At the r²SCAN level, InMn2Rh3 (P4/mmm) shows a spectral reflectance at 589 nm of 53.47 %, an imaginary part of the refractive index at 589 nm of 3.085, an index of refraction n for 193 nm light of 1.208 and an imaginary part of the refractive index at 193 nm of 1.765. According to SevenNet-l3i5 (machine-learned potential), ZrTi$_3$Co$_2$Ni$_2$Ge$_4$ (Pm) has a volume of 14.4 Å3/atom.